Calculated properties

Calculations on ordered Cd$_{0.5}$Hg$_{0.5}$S$_{0.75}$Te$_{0.25}$ [Pmmm] with DFT-r2SCAN yield a theoretical VBM–CBM gap of 0.0 eV.
Calculations on TaMoCo6 [P-6m2] with DFT-r2SCAN yield a mean atomic volume of 11 Å³ per atom.
Calculations on MgY$_{2}$SiO$_{6}$ [R$\bar{3}$] with DFT-PBEsol yield an elastic tensor component C$_{33}$ of 338.9 GPa, an elastic tensor component C$_{44}$ of 56.77 GPa, a Poisson's ratio (Hill) of 0.314, an isotropic aggregate V$_{P}$ of 7.163 km s⁻¹, a polycrystalline transverse sound velocity of 3.731 km s⁻¹ and a Debye temperature from elastic constants of 572.9 K.
Calculations on AlB2-type ZrB$_{2}$ [P6/mmm] (ε_[0001] = +2%, uniaxial) with DFT (LDA) yield a mean density of states in a window of roughly ±0.2 eV centred on E$_{F}$ of 0.101 states/eV per atom, a strain energy of 4.702 meV/atom and a tension-positive uniaxial stress of 8.076 GPa.
With DFT-PBEsol, we obtain for CaHfO$_{3}$ [R$\bar{3}$] a modulus of rigidity (Hill average) of 63.30 GPa, a Hill-averaged Young's modulus of 165.2 GPa, an elastic tensor component C$_{11}$ of 271.7 GPa, an elastic tensor component C$_{12}$ of 134.5 GPa and an elastic tensor component C$_{13}$ of 80.77 GPa.
With optB88-vdW, we obtain for Zr$_{4}$CuAl [P4/mmm] (remark: doubtful: it includes the strain energy of another functional's geometry) a formation energy per atom of -0.2 eV atom⁻¹.
Calculations on LuCl$_{3}$ [Pmmn] with rev-vdW-DF2 yield a mean atomic volume of 26 Å³ per atom.
Calculations on scheelite-type CaMoO4 [I41/a] with DFT-PBEsol yield an elastic tensor component C$_{33}$ of 127.8 GPa, an elastic tensor component C$_{44}$ of 33.29 GPa, a Poisson's ratio (Hill) of 0.306, an isotropic aggregate V$_{P}$ of 5.510 km s⁻¹, a polycrystalline transverse sound velocity of 2.914 km s⁻¹ and a Debye temperature from elastic constants of 415.3 K. In experiments on it, the C33 is 126.5 GPa (tetragonal, single crystal, 298 K), the C44 is 36.9 GPa (single crystal, 293 K), the Poisson's ratio is 0.286 (tetragonal, single crystal, 298 K, Hill average of single-crystal constants, adiabatic, ultrasonic pulse), the longitudinal speed of sound is 5.634 km/s (293 K, Hill average from single-crystal elastic constants), the transverse speed of sound is 3.066 km/s (tetragonal, single crystal, 298 K, Hill average of single-crystal constants, adiabatic, ultrasonic pulse) and the Debye temperature is 432.8 K (298 K, from elastic constants, Hill average from single-crystal elastic constants, ultrasonic pulse).
Calculations on an isolated sheet of ordered GeSe$_{0.5}$Te$_{0.5}$ (in-plane ε$_{xx}$ = ε$_{yy}$ = -1.5%) with DFT-PBEsol yield a strain energy of 4.627 meV/atom and a mean in-plane 2D stress (positive = tensile) of -1.101 N/m.
Calculations on Ti5Co6Cu [Immm] with DFT-PBEsol yield a Debye temperature from elastic constants of 383.9 K.
Calculations on Zr$_{4}$Ag$_{3}$Pd$_{5}$Sn$_{4}$ [P$\bar{4}$3m] with DFT-r2SCAN yield a lattice parameter a of 6.661 Å, a density of 9.524 g/cm^3 and a mean NN distance of 2.865 Å.
Calculations on C$_{5}$H$_{3}$Cl$_{2}$HgI$_{2}$P [C2/c] with r2SCAN+D3(BJ) yield a density of 3.491 g/cm^3, a mean NN distance of 1.604 Å, a lattice parameter a of 29.64 Å, a lattice constant b of 4.286 Å, a c of 19.67 Å and a conventional unit cell angle β of 109.5 degrees.